La3PdPt3 (Imm2) by r²SCAN => resistivity × MFP, worst axis 20.6 ×10⁻¹⁶ Ω m²